DFT results

When a substitutional Co impurity at the Al site in AlMn (space group Pm-3m) (substituted fraction x = 1/16) is calculated with hybrid DFT (HSE06) (remark: doubtful: it includes the strain energy of another functional's geometry), the substitution energy is -1.09 eV.

We ran SevenNet-l3i5 (machine-learned potential) on a substitutional Si impurity at the O site in antifluorite Li<sub>2</sub>O (substituted fraction x = 1/16) and found that its substitution energy is 9.60 eV.